hydroxylated α-Al2O3(0001), with 15.3 bridging OH per nm², reaction O-H* + (O)2Zr(NMe2)2* → (O)3Zr(NMe2)* + HNMe2 (later ligand exchange; following O-H* + Zr(NMe2)4 → O-Zr(NMe2)3* + HNMe2 and then O-H* + O-Zr(NMe2)3* → (O)2Zr(NMe2)2* + HNMe2; the grafted Zr is bonded to two O and one OH of the surface), 1.37 nm² cell by r²SCAN+rVV10 → energy of the slab's highest occupied state with respect to vacuum after reaction and desorption of any gaseous byproduct -4.67 eV, position of the reacted slab's lowest empty electronic state relative to E_vac after release of any product gas -0.81 eV, μ_after − μ_before for the surface in this step (per cell, outward component, without any gaseous product) -0.02 e Å